## rhombohedral SnMnTl$_{2}$Cl$_{6}$ (10-10) [R-3], 8.6 Å thin film
HSE06 hybrid DFT results
remark: not the ground state
largest local magnetic moment (spin contribution): 4.442 μB

## TbOCl [P4/nmm]
r2SCAN meta-GGA results
largest local magnetic moment (spin contribution): 5.886 μB

## monoclinic ReTl$_{2}$Cl$_{2}$Br$_{4}$ (110) [C2/m], 23.0 Å thin film
HSE06 hybrid DFT results
remark: not the ground state
largest local magnetic moment (spin contribution): 2.105 μB

## orthorhombic CuNaF$_{3}$ (001) [Pnma], 10.7 Å thin film
r2SCAN meta-GGA results
remark: doubtful: two programs disagree under PBEsol
largest local magnetic moment (spin contribution): 0.782 μB